First-principles data

Crystal & Space group & System & Method & Result \\
\hline
Ba$_{8}$P$_{5}$Br & No. 82 & - & r2SCAN+rVV10 & cell volume per atom 33 A^3/atom \\
Al$_{3}$Pd$_{2}$Sm & No. 191 & - & r2SCAN with the coupling to phonons & Sommerfeld coefficient γ (r2SCAN, SOC-corrected where applicable) 7.92 mJ/(mol K²) \\
Sr$_{3}$TeO$_{6}$ & No. 14 & - & Meep, on r2SCAN with the gap of HSE06 & efficiency of one zone of a flat lens at a wavelength of 365 nm 41.4 % \\
LaGaTe2 & P21/m & (101) surface & r2SCAN+rVV10 & surface energy γ 0.6 J/m^2 \\